First-principles data

bare Cu(111), surface Cu atom (bonded to 9 Cu, and to O of the adsorbate; 0.1 Å above the adsorbate-free surface's top heavy atom; one of 6 alike) beside reacted O3 (split into O2 (on Cu) and O (on Cu)), coverage 1.14 per nm² by r²SCAN ΔSCF on r²SCAN+rVV10 geometries (remark: other products may be lower) => Cu 2p3/2 XPS peak position on a Fermi-referenced binding-energy scale calibrated with one measured line 932.41 eV, Cu 2p3/2 CLS relative to the substrate component -0.39 eV, Cu 2p3/2 XPS shift due to initial-state effects, measured from the substrate's own peak -0.26 eV, core-hole screening contribution to the Cu 2p3/2 BE shift relative to the substrate signal -0.13 eV